According to rev-vdW-DF2, the transition state for diffusion of B into the Ni-terminated δ-Ni2Si(100) surface (b<a<c, 1.9 B/nm², between the preferred site no deeper than 2.15 Å and the preferred site at 2.15–4.3 Å depth) (remark: a whole plane shifted sideways, so it may depend on the slab's size) has a height of B above the clean surface's top atoms of -3.38 Å, a distance from B to the nearest Ni of 1.84 Å, a distance from B to the nearest Si of 2.25 Å and a Bader charge of B of -0.19 e.